CsTaWO5F2 in No. 1, (0 0 1) facet; r2SCAN+rVV10; surface energy: 0.2 J/m²
perovskite CaHfO3, (1 0 0) facet; r²SCAN; surface energy: 1.5 J/m²
Zr30In5CBi18 in R-3m, (01-12) surface; r²SCAN; surface energy: 1.0 J/m²
TiWFe4Al2 in No. 123, (1 0 0) facet, no spin; r²SCAN; surface energy: 3.2 J/m²